When a (001)-oriented Zr3GeSi surface in Cmmm is calculated with r2SCAN, the r2SCAN molecular adsorption energy of H2O is -0.97 eV.

We ran r2SCAN on a (001)-oriented Sc3SbTe3 surface in P21/m and found that its r2SCAN molecular adsorption energy of H2O is -0.92 eV.

We ran r2SCAN on a (011)-oriented Dy3Ag6Sn5 surface in Immm and found that its r2SCAN molecular adsorption energy of H2O is -1.02 eV.

We ran r2SCAN on a (102)-oriented Co2ZnSi surface in P4/mmm and found that its r2SCAN molecular adsorption energy of H2O is -0.36 eV.

When a (001)-oriented Hf4ZrN5 surface in I4/m is calculated with r2SCAN, the r2SCAN molecular adsorption energy of H2O is -0.78 eV.

When a (111)-oriented Zr4Rh2N surface in Fd-3m is calculated with r2SCAN, the r2SCAN molecular adsorption energy of H2O is -0.96 eV.

When a (100)-oriented Nb6ReAu surface in Pm-3 is calculated with r2SCAN, the r2SCAN molecular adsorption energy of H2O is -0.93 eV.

We ran r2SCAN on a (001)-oriented stannite-type CZTS surface and found that its r2SCAN molecular adsorption energy of H2O is -0.43 eV.

When a (10-10)-oriented Hf5Pb3B surface in P63/mcm is calculated with r2SCAN, the r2SCAN molecular adsorption energy of H2O is -0.96 eV.

When a (111)-oriented FeIr3 surface in Pm-3m is calculated with r2SCAN, the r2SCAN molecular adsorption energy of H2O is -0.47 eV.

When a (101)-oriented In5Bi3 surface in I4/mcm is calculated with r2SCAN, the r2SCAN molecular adsorption energy of H2O is -0.26 eV.

When a (301)-oriented Ag4AuZn4 surface in I4/mmm is calculated with r2SCAN, the r2SCAN molecular adsorption energy of H2O is -0.29 eV.

When a (001)-oriented Ta4GeB surface in P4/nbm is calculated with r2SCAN, the r2SCAN molecular adsorption energy of H2O is -0.73 eV.

When the (210) surface of ZrGe in Pnma is calculated with r2SCAN, the r2SCAN molecular adsorption energy of H2O is -0.91 eV.

We ran r2SCAN on the (101) surface of Sb5Se in Imm2 and found that its r2SCAN molecular adsorption energy of H2O is -0.17 eV.

When the (010) surface of Mn5Ge in Cmmm is calculated with r2SCAN, the r2SCAN molecular adsorption energy of H2O is -0.59 eV.

We ran r2SCAN on a (110)-oriented CuAl2-type iron distannide surface and found that its r2SCAN molecular adsorption energy of H2O is -0.22 eV.

When a (0001)-oriented Ti2In2N surface in R-3m is calculated with r2SCAN, the r2SCAN molecular adsorption energy of H2O is -0.25 eV.

We ran r2SCAN on a (201)-oriented CuSn2Sb3 surface in R3m and found that its r2SCAN molecular adsorption energy of H2O is -0.25 eV.

We ran r2SCAN on a (001)-oriented Sr3Ni2Ga3 surface in C2/m and found that its r2SCAN molecular adsorption energy of H2O is -0.99 eV.

When a (01-18)-oriented La4Te3S surface in R-3m is calculated with r2SCAN, the r2SCAN molecular adsorption energy of H2O is -0.71 eV.

We ran r2SCAN on a (100)-oriented MnRh4In3 surface in P4/mmm and found that its r2SCAN molecular adsorption energy of H2O is -0.47 eV.

When the (010) surface of AgAuTe4 in P2/c is calculated with r2SCAN, the r2SCAN molecular adsorption energy of H2O is -0.26 eV.

We ran r2SCAN on a (111)-oriented MgCo surface in Fd-3m and found that its r2SCAN molecular adsorption energy of H2O is -0.78 eV.

We ran r2SCAN on the (0001) surface of Hf5Ge3 in P63/mcm and found that its r2SCAN molecular adsorption energy of H2O is -1.03 eV.

We ran r2SCAN on the (100) surface of NdCrO4 (neodymium chromate(V)) in I41/amd and found that its r2SCAN molecular adsorption energy of H2O is -0.77 eV.

When the (100) surface of Th6Mn23-type Zr6Fe23 in Fm-3m is calculated with r2SCAN, the r2SCAN molecular adsorption energy of H2O is -0.88 eV.

When a (010)-oriented Mn5Fe surface in Cmmm is calculated with r2SCAN, the r2SCAN molecular adsorption energy of H2O is -0.45 eV.

When a (0001)-oriented Sc10In3Te3 surface in P-62m is calculated with r2SCAN, the r2SCAN molecular adsorption energy of H2O is -1.04 eV.

When the (102) surface of permingeatite (Cu3SbSe4) is calculated with r2SCAN, the r2SCAN molecular adsorption energy of H2O is -0.45 eV.

We ran r2SCAN on a (121)-oriented Y4CoSe3 surface in P2/c and found that its r2SCAN molecular adsorption energy of H2O is -0.94 eV.

We ran r2SCAN on a (211)-oriented tetragonal dimanganese boride surface in I4/mcm and found that its r2SCAN molecular adsorption energy of H2O is -0.70 eV.